First-principles data

crystal & case & functional & remark & activation barrier relative to the adsorbed state [eV] & E$_a$,rev [eV] \\
\hline
bare Si(001)-2×1 surface & reaction SiH2(g) → SiH2* (addition to dangling bonds; the Si atom bridges the two sites) at neighbouring atoms of two dimers in one row (bare Si and bare Si), in-plane supercell area 2.36 nm² & rev-vdW-DF2//r2SCAN+rVV10 & r2SCAN+rVV10 missed its lab check on barriers; a lower path may exist; a state with two lone dangling bonds may have a lower, spin-polarized form & 1.01 & 0.82 \\